{"formula": "orthorhombic ordered W1.5Mo1.5Al", "sg": "#25", "xc": "r2SCAN+D3(BJ)+SOC", "volume [Å³/atom]": 15.1}
{"formula": "monoclinic PbSnGe3Si3", "sg": "#6", "xc": "GFN1-xTB (tight binding)", "volume [Å³/atom]": 26.3}